Simulation summary

Compound	Symmetry	Case	Method	Remark	γ_surf [J m-2]
SnCdPbTe3	No. 44	(010) surface plane, film 12.6 angstroms in thickness	r2SCAN+SOC	doubtful: it includes the strain energy of another functional's geometry	0.2